1. Ca2CoCuN2 in Pmmm, neutral Cu on the Ca site, 24-atom cell, from the pure elements: DFT-PBEsol defect formation energy 3.86 eV
2. V4Mo3(0001) in R-3m, 12.4 Å film: DFT (LDA) (remark: doubtful: it includes the strain energy of another functional's geometry) surface energy 3.46 J/m2
3. Ta3Mo2 in I4/mmm, (110) surface, 6.8 Å film: DFT-HSE06 calculated band gap 0.00 eV
4. TiPt3 in I4/mmm: HISS density of states within about 0.2 eV of the Fermi level 0.339 states/eV per atom, mean Fermi velocity 5.869 10⁵ m/s
5. Rb3OI in Pm-3m: DD-RSH-CAM calculated widest gap near the Fermi level 3.405 eV, calculated gap between filled and empty levels 3.405 eV
6. zircon-type YVO4: PBE0 calculated widest gap near the Fermi level 5.354 eV, calculated gap between filled and empty levels 5.354 eV; vs expt.: optical gap = 4.0 eV (approximate absorption edge)
7. Ti2ZnAl3, (100) film, about 8 Å thick (on the ordered crystal's own axes), with Ga for the outermost Al: TM work function 4.21 eV
8. BaAuGe2 in Cmcm, (001) surface, 6.7 Å film: SevenNet-0 (machine-learned potential) surface energy 0.52 J/m2
9. W2B in I4/mcm, N substituting for B, 1 in 8: DFT-PBEsol density of states within about 0.4 eV of the Fermi level 0.537 states/eV per atom
10. Cs2SnBrCl3I2 in Fmm2: DFT-r2SCAN (remark: doubtful) hole mass (harmonic mean over directions) 1.018 m_e
11. In7GaAl2P6As4 in C2: DFT-r2SCAN energy of formation -0.43 eV/atom
12. BaCaPt2Ga2 in P-3m1: r2SCAN+SOC density of states within about 0.4 eV of the Fermi level 0.545 states/eV per atom